According to optB88-vdW//rev-vdW-DF2, the decomposition of chemisorbed or physisorbed SiI4 to surface-bound SiI3 and I on Co/Si-terminated CoSi2(110) (remark: not checked against measurements) has a reaction energy at infinite separation of the adsorbed species of -1.40 eV. According to PBEsol on r2SCAN geometries, zirconium diffusing by the vacancy mechanism in TiSi [Pnma] (on the Ti site, paired with a V_Ti, axes b < c < a) (remark: not checked against measurements; activation energies built on it missed their lab check) has a migration energy along [010] of 3.53 eV, an upper bound on the 3D migration barrier of 4.00 eV and a peak energy of the highest impurity–vacancy exchange step, measured from the most strongly bound impurity–vacancy pair of 3.21 eV. According to r²SCAN, InAs [F-43m] ((110)[1-10] shear loading, all other σij = 0) (remark: on a k-mesh that may miss the band edges) has a theoretical bandgap under a shear strain of 38.5% of 0.00 eV, a theoretical bandgap under a shear strain of 42% of 0.00 eV, a theoretical bandgap under a shear strain of 45.5% of 0.00 eV, a theoretical bandgap under a shear strain of 49% of 0.00 eV and a theoretical bandgap under a shear strain of 52.5% of 0.00 eV. According to rev-vdW-DF2, Si-terminated tetragonal WSi2(112) with one W atom 5.1 Å below the surface replaced by Zr has a vertical position of Zr above the clean surface's outermost atoms of -5.07 angstrom, a deviation of the zirconium atom from the regular lattice position of 0.04 angstrom, a shortest Zr–Si distance of 2.66 angstrom, a shortest Zr–W distance of 3.21 angstrom, a Bader charge of the zirconium atom of 1.15 e and a maximum displacement of the host atoms of 0.15 angstrom. According to PBEsol on HSE06 geometries, a tantalum substitutional on hafnium next to an aluminum substitutional on zirconium in HfZrO4 [Pc] (polar orthorhombic phase, Hf and Zr in alternate (001) planes, charge -1, spin 1/2, about C1 symmetry, nucleus: Ta with 7 O at 2.01 to 2.29 Å, part of the defect and with the most spin) has an atomic spin population (Voronoi partitioning) of 0.543 electrons. At the GGA-PBEsol level, the band of the Co-Mo stretch of Mo bonded to two Cl, four Co and O (mixed with the motion of the slab's own bonds; symmetric Co-O stretch of O bonded to two Co and Mo; one mode per cell) at the reacting site after the step MoO2Cl2 → MoOCl2* + O* on Co(0001) with no preadsorbed species (A_cell = 0.8 nm²) (remark: the product may have lower forms) shows an average length of the bonds undergoing the stretching vibration of 2.195 angstrom. According to r2SCAN on r2SCAN+rVV10 geometries, a surface Hf atom (bonded to 6 O, and to O of the adsorbate; 1.4 Å below the adsorbate-free surface's top heavy atom; one of 2 alike) beside the adsorbed product of the step CCTBA → CO* + C11H10Co2O5* (CCTBA dissociates at its Co-C bond) on bare monoclinic HfO2(-111) (coverage 0.76 per nm²) (remark: the product may have lower forms) has a Bader charge on Hf in the ground state of 2.65 e, a Bader charge on Hf in the core-hole state, including the charge of the hole of 2.79 e and an initial-state Hf 4f7/2 CLS range over like atoms (max − min) of 0.08 eV. At the HSE06 ΔSCF on r2SCAN+rVV10 geometries level, a surface Zn atom (bonded to 4 O, and to O of the adsorbate; 1.4 Å below the adsorbate-free surface's top heavy atom) beside reacted HCOOH (split into CHO2 (on Zn) and H (on O)) on hydroxylated ZnO(10-10) surface of wurtzite with 3.0 terminal OH, 3.0 bridging OH and 3.0 H2O molecules per nm² (adsorbate coverage of 0.75 per nm²) (remark: its calibration, in a metal, may not carry over; other products may be lower) shows an EB(Zn 2p3/2) (adsorbate-free surface E_vac = 0, calibrated to one experimental line) of 1026.34 eV.